Simulation summary

crystal  symmetry  system  theory  largest spin moment on one atom [μB]
MnV₂O₆  C2/m  at 8 GPa  LDA  3.799